DFT results

- aluminum nitride, Li_Al-Zn_Al associate, charge 0, spin 3/2, about Cs symmetry, nucleus: Al with 4 N at 1.87 to 1.89 Å, 1.89 Å from the atom with the most spin, mean of 2 alike, the higher in isotropic coupling's size of 2 such: DD-PBE0 on HSE06 geometries (remark: the isotropic part lacks core polarization) ²⁷Al Fermi contact coupling A_iso -9.18 MHz, ²⁷Al anisotropic hyperfine constant b (A∥ = a + 2b) 0.38 MHz